orthorhombic ordered Ga0.5Al0.5Sb (space group Pmc2_1, No. 26), (010) surface, 15.0 Å film by HSE06@PBE -> computed band gap 1.16 eV
AsF5 (space group I4/m) by PBE+D3(BJ) -> computed band gap 3.93 eV
monoclinic TiGeO4 (space group P2_1/c, No. 14), (001) surface, 9.8 Å film by HSE06 -> computed band gap 3.74 eV
orthorhombic HfO2 (space group Pbca, No. 61), (001) surface, 10.1 Å film by HSE06@PBE -> computed band gap 5.08 eV; vs observed: bulk HfO2 (phase not stated): band gap = 5.8 eV